Computed values

The (100) surface of Ta2RuPt (space group I4/mmm) (8.1 Å film) was studied in MACE-MPA-0 (machine-learned potential), where its surface energy equals 2.7 J/m². a (11-20)-oriented In<sub>2</sub>Ga<sub>2</sub>PSb<sub>3</sub> surface (space group No. 156) (8.7 Å slab) was studied in PET-OMat-S (machine-learned potential), where its surface energy equals 0.3 J/m². a (100)-oriented InAlSe<sub>2</sub> surface (space group No. 2) (14.8 Å slab) was studied in LDA (remark: doubtful: it includes the strain energy of another functional's geometry), where its surface energy equals 0.6 J/m². Within LDA, the (100) surface of KRh2P2 (space group I4/mmm) (7.8 Å film) (remark: doubtful: it includes the strain energy of another functional's geometry) is found to have a surface energy of 1.3 J/m². a (100)-oriented BaAg<sub>2</sub>In<sub>2</sub> surface (space group No. 129) (7.2 Å slab) was studied in PET-OMAD-S (machine-learned potential) (remark: doubtful: the cells may differ in a second way, such as a distortion that only some of them made, so their differences needn't come from the stated change), where its surface energy equals 0.6 J/m². a (11-20)-oriented BaCaAs<sub>2</sub> surface (space group No. 187) (9.4 Å slab) was studied in HISS+SOC (remark: doubtful: it includes the strain energy of another functional's geometry), where its surface energy equals 0.8 J/m². Within HSE06, a (11-20)-oriented SrMnTeO<sub>6</sub> surface (space group No. 149) (7.6 Å slab) is found to have a surface energy of 1.3 J/m². A (0 1 0) slab of Cd3SSeTe (space group Cc) (7.5 Å thick film) was studied in PET-OMat-S (machine-learned potential), where its surface energy equals 0.2 J/m². Within HISS, a (10-11)-oriented MgRh<sub>2</sub>Bi<sub>4</sub> surface (space group No. 166) (3.9 Å slab) (remark: doubtful: it includes the strain energy of another functional's geometry) is found to have a surface energy of 0.6 J/m². a (11-20)-oriented Al<sub>4</sub>PAs<sub>3</sub> surface (space group No. 156) (6.0 Å slab) was studied in HSE06, where its surface energy equals 0.8 J/m². Within PBEsol, a (100)-oriented marcasite-type RuN<sub>2</sub> surface (8.1 Å slab) is found to have a surface energy of 2.6 J/m². Within HISS, a (100)-oriented LaGe surface (space group No. 63) (9.1 Å slab) (remark: doubtful: it includes the strain energy of another functional's geometry) is found to have a surface energy of 1.3 J/m². Within LDA, a (100)-oriented CsGeTaS<sub>5</sub> surface (space group No. 2) (13.2 Å slab) (remark: doubtful: it includes the strain energy of another functional's geometry) is found to have a surface energy of 0.3 J/m². Within SevenNet-l3i5+D3(BJ) (machine-learned potential), a (100)-oriented CuTa<sub>2</sub>O<sub>6</sub> surface (space group No. 44) (8.5 Å slab) is found to have a surface energy of 1.1 J/m². Within PBEsol, a (010)-oriented TaW<sub>3</sub> surface (space group No. 71) (9.0 Å slab) is found to have a surface energy of 3.4 J/m². Within PBEsol, a (110)-oriented La<sub>3</sub>InGe surface (space group No. 69) (8.7 Å slab) is found to have a surface energy of 1.1 J/m². Within HSE06, the (100) surface of Cr8N (space group P42/mnm) (4.1 Å film) (remark: doubtful: it includes the strain energy of another functional's geometry) is found to have a surface energy of 3.5 J/m². Within r2SCAN+SOC, a (001)-oriented LaAu<sub>4</sub> surface (space group No. 139) (9.7 Å slab) is found to have a surface energy of 0.9 J/m². Within HISS, a (100)-oriented SrSnS<sub>2</sub> surface (space group No. 31) (6.2 Å slab) (remark: doubtful: it includes the strain energy of another functional's geometry) is found to have a surface energy of 0.8 J/m². Within HSE06, a (100)-oriented TaNb<sub>7</sub> surface (space group No. 139) (4.6 Å slab) (remark: doubtful: it includes the strain energy of another functional's geometry) is found to have a surface energy of 2.3 J/m². Within vdW-DF3-opt1, a (11-20)-oriented LaNiCu<sub>2</sub> surface (space group No. 160) (8.2 Å slab) (remark: doubtful: it includes the strain energy of another functional's geometry) is found to have a surface energy of 1.5 J/m². a (010)-oriented BaCuBiSe<sub>3</sub> surface (space group No. 11) (6.2 Å slab) was studied in PBEsol, where its surface energy equals 0.6 J/m². Within SG4, the (110) surface of Ac2Cu2O5 (space group C2/m) (7.8 Å film) (remark: doubtful: it includes the strain energy of another functional's geometry) is found to have a surface energy of 0.9 J/m². Within SevenNet-l3i5 (machine-learned potential), a (010)-oriented CoNiGe<sub>2</sub> surface (space group No. 31) (5.3 Å slab) is found to have a surface energy of 1.6 J/m². The (010) surface of RuCo5Al6 (space group Cmmm) (18.1 Å film) was studied in SevenNet-0 (machine-learned potential), where its surface energy equals 2.2 J/m². a (0001)-oriented Fr<sub>3</sub>As surface (space group No. 194) (17.0 Å slab) was studied in HSE06 (remark: doubtful: it includes the strain energy of another functional's geometry), where its surface energy equals 0.1 J/m². a (001)-oriented SrMg<sub>2</sub>Ag surface (space group No. 63) (12.6 Å slab) was studied in r2SCAN, where its surface energy equals 0.8 J/m². a (001)-oriented K<sub>2</sub>CdSnS<sub>4</sub> surface (space group No. 121) (6.7 Å slab) was studied in PBEsol, where its surface energy equals 0.7 J/m². Within PBEsol, a (001)-oriented BaAgSi surface (space group No. 198) (6.8 Å slab) is found to have a surface energy of 0.8 J/m². a (11-20)-oriented Co<sub>2</sub>Pd<sub>3</sub>Ni<sub>2</sub> surface (space group No. 160) (5.2 Å slab) was studied in r2SCAN, where its surface energy equals 1.8 J/m². a (100)-oriented LaNiBN surface (space group No. 129) (5.6 Å slab) was studied in PBEsol, where its surface energy equals 1.8 J/m². a (110)-oriented ScZr<sub>2</sub>Co surface (space group No. 62) (7.6 Å slab) was studied in PBEsol, where its surface energy equals 1.8 J/m².